First-principles data

Task: estimate the HSE result for the V_N-Si_Al complex in w-AlN (in its lowest form at each charge) (remark: not checked against measurements).
Answer: relaxation volume (charge -1, Fermi level at the valence band top) -0.9 Å³, relaxation volume (charge -1, Fermi level at the conduction band bottom) -7.9 Å³, slope of the formation energy with tensile biaxial strain in the (001) plane (charge -1, Fermi level at the valence band top) 74 meV/%, slope of the formation energy with tensile strain under uniaxial stress along [100] (charge -1, Fermi level at the valence band top, minimum over orientations) -17 meV/% and slope of the formation energy with tensile strain under uniaxial stress along [100] (charge -1, Fermi level at the valence band top, maximum over orientations) 48 meV/%

Task: estimate the CCSD(T)//ωB97X-D3(BJ) result for gaseous WBr3 (name: tungsten tribromide) (remark: not checked against measurements; a ground state's spin is unsure).
Answer: adiabatic ionization energy 7.98 eV

Q: What does r2SCAN with semicore states give for an O atom (bonded to 1 Ga and 2 Zn at 1.83 to 2.00 Å) in amorphous mixed oxide of indium, gallium and zinc in the atomic proportions 4:2:3 (defect-free, quenched sample 5) (remark: such values missed their lab check; a learned potential made the glass)?
A: The quadrupole coupling C_Q of ¹⁷O is 4.22 MHz.

Task: estimate the rev-vdW-DF2//r2SCAN+rVV10 result for the reaction MoCp2H2 → C10H11Mo* + H* (by C-H scission; MoCp2H2 = bis(cyclopentadienyl)dihydridomolybdenum) at a full inhibitor layer of butanethiol (bound by BuSH → C4H9* + S* + ½ H2; 2.7 per nm²) on bare W(110) slab (1.48 nm² cell) (remark: not checked against measurements; the inhibitors move aside, over an unknown barrier).
Answer: reaction energy (from the separated reactants to the adsorbed products) -1.65 eV

Task: estimate the r²SCAN result for an O atom (bonded to 2 In and 1 Ga; 2.58 Å from the defect) at an O vacancy holding one H (charge +1; as H on metal; the missing O was bonded to 3 In and 1 Zn; nearest metals Zn at 1.9 Å, In at 2.0 Å, In at 2.4 Å, In at 2.4 Å and Ga at 3.5 Å) in amorphous InGaZnO4 (remark: such values missed their lab check; a learned potential made the glass).
Answer: quadrupole coupling C_Q of ¹⁷O 6.40 MHz and field-gradient asymmetry η 0.36

Task: estimate the GGA-PBEsol result for the band of the scissor of NH2 bonded to Hf and Si (one mode per cell) at the reacting site after the step N-H* + Hf(NEtMe)4 → N-Hf(NEtMe)3* + HNEtMe on NH₂/NH-terminated β-Si₃N₄(0001) (6.0 NH₂ nm⁻², 6.0 NH nm⁻²) (1.5 nm² cell) (remark: not checked against measurements; the product may have lower forms).
Answer: infrared intensity (per cell, field normal to the surface) 5.2 km/mol

Task: estimate the ωB97M-V//PBE0-D3(BJ) result for the gas-phase reaction MoOI3 → MoI3 + O (remark: not checked against measurements).
Answer: reaction enthalpy at 298 K 575.8 kJ/mol

Task: estimate the PBE0-D3(BJ) result for the gas-phase reaction WEt6 → WEt5 + Et.
Answer: bond dissociation enthalpy at 298 K 113.7 kJ/mol and reaction entropy at 298 K and 1 bar 244 J/(mol K)

Q: What does HSE06 + a hydrogenic model with r2SCAN's band mass give for the Ti_In defect in w-InN (remark: an unsure finite-size correction; less sure for a partly filled d or f shell; this method missed its lab check)?
A: The transition level above valence band (+1/0) is 0.68 eV and the transition level below conduction band (+1/0) is 0.00 eV.

Task: estimate the r2SCAN+rVV10//rev-vdW-DF2 result for the surface dissociation step CCHCHC(ad) → 2 CHC(ad) on nickel(111) (remark: the same calculation in rev-vdW-DF2 missed its lab check).
Answer: activation barrier from the adsorbed reactant 1.32 eV

Q: What does r2SCAN-D4//ωB97X-D3(BJ) give for the reactant complex of the gas-phase addition MoO2Cl2 + NH3 → Mo(NH2O)(OH)Cl2 (singlet) (remark: not checked against measurements)?
A: The enthalpy at 298 K relative to the separated reactants is -67.8 kJ/mol.

Q: What does r2SCAN-D4//ωB97X-D3(BJ) give for the reaction CH₂NH₂(g) + e⁻ → NH₂(g) + CH₂⁻(g) (parent molecule: aminomethyl radical) (remark: not checked against measurements)?
A: The thermochemical threshold energy at 0 K is 3.62 eV.

Q: What does transition-state theory on RPBE with r2SCAN+rVV10's prefactor give for a single Cu adatom on two layers of pseudomorphic Ru on Ir(111) (remark: not checked against measurements; the added element's arrangement is assumed)?
A: The rate per path of hopping in the easiest direction (25 °C) is 5.1e+10 s⁻¹.

Task: estimate the harmonic transition-state theory on r2SCAN+rVV10//rev-vdW-DF2 result for the breakup of surface-bound Ti(CH₃C(CH₂)CH₃)(CH₃)Cl₂ into Ti(CH₃)Cl₂ and CH₃C(CH₂)CH₃ adsorbates on aluminum-terminated gamma-TiAl(110) (remark: the same calculation in rev-vdW-DF2 missed its lab check on barriers; the energy of spin polarization is rev-vdW-DF2's; no saddle, as the path falls straight to the products; the slab's lower magnetic state isn't used).
Answer: log10 of the backward rate constant in s⁻¹ (300 °C, per site at unit coverages) 10.6

Q: What does RPBE//rev-vdW-DF2 give for the reaction CH3NCH2* → CH3NCH* + H* on Rh(111)?
A: The activation barrier from the adsorbed reactant is 0.46 eV and the energy of the transition state relative to the gas-phase reactant is -0.19 eV.

Task: estimate the PW6B95-D3(BJ)//ωB97X-D3(BJ) result for the gas-phase reaction Ru(C2H5)Cp(CO) + SiH3OH → RuH(OSiH3)(C2H5)Cp(CO) (second reactant: a molecular model of a lone silanol, in its smallest model; surface modeled: silica) (remark: not checked against measurements; a species has a lower, rearranged form).
Answer: reaction enthalpy at 298 K 44.0 kJ/mol